Calculated properties

r²SCAN+D3(BJ) predicts that In2Te5 (P1) has a unit-cell edge length a of 4.345 angstrom, a unit-cell parameter b of 8.605 angstrom and a unit cell dimension c of 13.65 angstrom. DFT (r2SCAN) predicts that Si substituting for Ge in Ge2N2O (Cmc21) (1 in 16) has a unit-cell edge length a of 9.297 angstrom, a unit-cell parameter b of 5.758 angstrom, a unit cell dimension c of 5.107 angstrom, an average distance from the impurity site to the 4 nearest atoms of 1.709 angstrom and a ΔV_atom/V_atom of -0.960 %. DFT (r2SCAN) predicts that Ni2RhSi3 (P4/mmm, No. 123) has a unit-cell edge length a of 2.843 angstrom, a unit cell dimension c of 8.604 angstrom, a ρ_calc of 7.274 g/cm^3, a mean nearest-neighbour distance of 2.448 angstrom and a mean nearest-neighbour (NN) distance of rhodium for a coordination number of 8 of 2.548 angstrom. DFT-PBEsol predicts that MnZn2N3 (Cmc21) (remark: not the ground state) has a unit-cell edge length a of 9.416 angstrom, a unit-cell parameter b of 5.449 angstrom, a unit cell dimension c of 5.153 angstrom, a ρ_calc of 5.722 g/cm^3, a mean nearest-neighbour distance of 1.836 angstrom and a shortest interatomic distance of 1.739 angstrom. DFT (r2SCAN) gives Hf2N2O (I4/mmm, No. 139) a unit-cell edge length a of 3.981 angstrom and a unit cell dimension c of 10.82 angstrom. DFT (r2SCAN) predicts that Cu5Rh (P4/mmm, No. 123) has a unit-cell edge length a of 2.596 angstrom, a unit cell dimension c of 10.61 angstrom, a ρ_calc of 9.771 g/cm^3, a mean nearest-neighbour distance of 2.526 angstrom and a shortest interatomic distance of 2.510 angstrom. DFT-PBEsol predicts that iron incorporated on the titanium sublattice in Ruddlesden-Popper TiSr2O4 (1-in-5 replacement) has a unit-cell edge length a of 3.853 angstrom, a unit cell dimension c of 12.47 angstrom, an average distance from the impurity site to the 6 nearest atoms of 1.889 angstrom and a ΔV_atom/V_atom of -1.587 %. hybrid DFT (HSE06) gives MnRb2F5 (P4/mmm, No. 123) (remark: not the ground state) a unit-cell edge length a of 6.119 angstrom, a unit cell dimension c of 4.185 angstrom, a ρ_calc of 3.401 g/cm^3, a mean nearest-neighbour distance of 2.183 angstrom and a mean nearest-neighbour (NN) distance of rubidium for a coordination number of 10 of 3.032 angstrom. As measured, MnRb2F5 (P4/mmm) has a = 6.1, c = 4.14 Å (tetragonal). DFT-PBEsol gives CsNbP2O8 (C2/m) a unit-cell edge length a of 8.811 angstrom, a unit-cell parameter b of 5.259 angstrom and a unit cell dimension c of 8.808 angstrom. DFT (r2SCAN) gives chlorine incorporated on the selenium sublattice in Zn2Hg2SeTe3 (R3m, No. 160) (1-in-4 replacement) a unit-cell edge length a of 4.481 angstrom, a unit cell dimension c of 43.22 angstrom, an average distance from the impurity site to the 4 nearest atoms of 3.062 angstrom and a ΔV_atom/V_atom of 2.902 %. DFT (r2SCAN) predicts that indium incorporated on the tin sublattice in Sn2CuLa8 (P-1, No. 2) (1-in-6 replacement) has a unit-cell edge length a of 5.298 angstrom, a unit-cell parameter b of 6.984 angstrom, a unit cell dimension c of 10.41 angstrom and a ΔV_atom/V_atom of -0.042 %. r²SCAN+D3(BJ) gives Ga8TeSe4S3 (P3m1, No. 156) a unit-cell edge length a of 3.733 angstrom and a unit cell dimension c of 31.93 angstrom. DFT (r2SCAN) gives indium incorporated on the cadmium sublattice in ZnCdMg2Te4 (Amm2, No. 38) (1-in-4 replacement) a unit-cell edge length a of 4.522 angstrom, a unit-cell parameter b of 9.169 angstrom, a unit cell dimension c of 12.79 angstrom, an average distance from the impurity site to the 4 nearest atoms of 2.927 angstrom and a ΔV_atom/V_atom of 1.016 %. DFT (r2SCAN) predicts that MoVTa4C4 (P-1, No. 2) has a unit-cell edge length a of 3.101 angstrom, a unit-cell parameter b of 5.378 angstrom and a unit cell dimension c of 7.511 angstrom. DFT (r2SCAN) predicts that Cu4HfY (P4/mmm, No. 123) has a unit-cell edge length a of 3.348 angstrom and a unit cell dimension c of 8.607 angstrom. DFT (r2SCAN) gives Ni4Sr3Sb4 (I-42m, No. 121) a unit-cell edge length a of 7.935 angstrom and a unit cell dimension c of 7.935 angstrom.